Calculations on BiMg<sub>4</sub>AlTe<sub>4</sub> (R3m) with HSE06 yield a calculated E<sub>g</sub> of 1.22 eV.